Computed values

compound	symmetry	case	lab value	method	remark	result
NbReS₂Se₂	P6̄m2, #187	(0001)-plane biaxial strain: +3%	-	LDA	-	N(E) within ~0.2 eV of E_F 0.692 states/eV per atom
YLuSe₂F₂	R3̄m, #166	(0001)-plane biaxial strain: -1.6%	-	PBEsol	-	CBM effective mass 0.49 m_0
ordered In₀.₅Ga₀.₅N	P3m1, #156	(101̄0)-plane biaxial strain: +1.5%	-	PBE	-	lowest zone-centre optic mode frequency (negative when imaginary) 104.3 cm^-1
Ti₁₂In₂TlSn	P6̄m2, #187	-	-	PET-MAD-S 1.6 (machine-learned potential)	-	volume per atom 18.0 Å³ per atom
Sc₃BiO₆	R3, #146	-	-	MACE-MPA-0 (machine-learned potential)	-	lowest zone-centre optic mode frequency (negative when imaginary) 119.8 cm^-1
ordered Li₂HfSi₀.₅Ge₀.₅O₅	P4̄m2, #115	-	-	PBE	-	calculated E_gap 4.51 eV
RhAl3	Pm-3m	-	-	PBEsol	without LO-TO splitting	highest Γ-point phonon frequency 367 cm^-1
AgAuSn₆Bi₂	C2, #5	-	-	MACE-MPA-0 (machine-learned potential)	-	volume per atom 27.5 Å³ per atom
GaBN₂	P4̄m2, #115	-	-	AM05	-	aggregate shear-wave velocity V_S 5.813 km s⁻¹; elastic-constant Debye temperature T_D 940.7 K
ordered In₀.₅Ga₀.₅Se₀.₇₅Te₀.₂₅	P3m1, #156	-	-	PBE+D3	-	volume per atom 28.9 Å³ per atom
hexagonal ZnSe	-	(0001)-plane biaxial strain: +1%	unstrained ZnSe (wurtzite, P63mc): band gap 2.8 eV	PBEsol	-	calculated smallest direct gap 1.257 eV
Cd₄MnTe₅	Imm2, #44	-	-	PBE	-	net spin moment 0.50 μB/atom
CuAl₃	C2/m, #12	-	-	PET-OMAD-S (machine-learned potential)	-	volume per atom 14.7 Å³ per atom
PtSSe	-	2D form	-	PBE	-	enthalpy of formation -0.37 eV/atom
TiTaO₄	Cmmm, #65	-	-	AM05	-	net spin moment 0.12 μB/atom
Co₃RhAl₄	Im3̄m, #229	-	-	LAK	-	N(E) within ~0.2 eV of E_F 0.341 states/eV per atom